Crystal; Space group; Theory; Remark; Maximum zone-center phonon frequency (no LO-TO splitting) [cm^-1]
Sc2Ge2O7; P4_12_12; r2SCAN; without LO-TO splitting; 935
BaLaAgTe3; Cmcm; r2SCAN; without LO-TO splitting; 140
CaHgB4O8; P-1; HSE06; without LO-TO splitting; 1603
KBrO3; R3m; HSE06; without LO-TO splitting; 846